Compound; System; Method; Remark; IR intensity per cell with the field normal to the surface [km/mol]
(101) surface of α-cristobalite SiO2 with 4.9 NH2 groups per nm²; band of the Si-N stretch of NH2 bonded to Si (3 modes per cell) at the reacting site before the step N-H* + Hf(NEtMe)4 → N-Hf(NEtMe)3* + HNEtMe, simulation cell of 1.6 nm²; r2SCAN+rVV10; "not checked against measurements; one of several forms of this termination"; 150